## bare, unpassivated (-111) surface of the monoclinic polymorph of HfO2, O atom (bonded to N, and to Hf of the surface) of intact adsorbed N2O, coverage 0.76 per nm²
PBEsol ΔSCF on r2SCAN+rVV10 geometries results
remark: its lab check passed, but had no case like this; less sure, as electrons probably drifted into a level that the hole pulls down
O 1s core ionization energy (relative to the vacuum level of the surface with no adsorbate, calibrated using one experimental peak): 541.05 eV
O 1s core-level shift with respect to the substrate line: 5.39 eV

## pristine cobalt (0001) substrate, surface Co atom (bonded to H and 9 Co; level with the adsorbate-free surface's top heavy atom; one of 2 alike) beside reacted BuSH (split into C4H9S (on Co) and H (on Co)), coverage 1.19 per nm²
RPBE ΔSCF on r2SCAN+rVV10 geometries results
remark: its lab check passed, but had no case like this; other products may be lower; about the mean of a spin-split line
Co 2p3/2 core-level shift with respect to the substrate line: -0.10 eV

## gaseous NbO(NH2)3⁻, doublet, anion of: triamidooxoniobium
ωB97X-D3(BJ) results
zero point energy (ZPE): 2.070 eV

## elementary step MoCl5* → MoCl4* + Cl* on Cl-covered Mo(110) with 8.0 preadsorbed Cl atoms per nm², 1.12 nm² cell
harmonic transition-state theory on r2SCAN+rVV10//rev-vdW-DF2 results
remark: the same calculation in rev-vdW-DF2 missed its lab check on clean surfaces' barriers; the layer rearranges into a higher form than its reference, and a lower one may exist; an adsorbed state may be short-lived; the barrier may be too high, as the path starts above the reactants' lowest state; the barrier may be too low, as DFT didn't follow the whole path
log10 k_fwd (s⁻¹) at 200 °C: 6.8
log10 k_fwd (s⁻¹) at 300 °C: 7.8
log10 k_fwd (s⁻¹) at 400 °C: 8.5
base-10 logarithm of the per-site reverse rate constant in s⁻¹ at 300 °C and unit coverages: 9.1

## cubic Y2O3 [Ia-3], Si on Y's site, charge +1, C2 symmetry
PBEsol at r2SCAN's lattice results
interatomic distance d_Si–O from the defect Si, averaged over 4 adjacent O atoms: 1.702 Å

## gas-phase DEA reaction CuO2 + e⁻ → CuO + O⁻
CCSD(T)//ωB97X-D3(BJ) results
remark: not checked against measurements; a ground state's spin is unsure
thermochemical reaction threshold ΔE(0 K): 1.07 eV

## single Ag-for-Ir substitution in the uppermost atomic plane of Ir(100)
r2SCAN+rVV10 on rescaled rev-vdW-DF2 geometries results
remark: the same calculation in rev-vdW-DF2 missed its lab check on pure metals; the real surface reconstructs, unlike this one
substitutional formation energy E_form (Ag supplied by solid silver, Ir removed to solid iridium): -0.17 eV
energy of segregation from the corresponding site 3.8 Å deep to this site (negative if favorable): -1.59 eV

## carbon-bridged OSG (SiCOH) with bridging CH2:O = 1:3 (model Si32C16O48H32), reaction Si-O + H2 → Si-H + H-O of one molecule with one Si-O bond, at one 1.63 Å bond picked for a low transition state, with the attacked Si bonded to 3 O and 1 C, and the leaving O to 2 Si at an angle of 138° to the bond
r2SCAN+rVV10 results
remark: the glass is a bond-switching model
ZPE correction to the energy of the reactant complex (relative to the isolated molecule and pristine glass): 0.04 eV
ΔE_ZPE at the TS (vs. free gas + empty glass): 0.11 eV
ΔE_ZPE for the reaction (starting from the free gas and the empty glass): 0.24 eV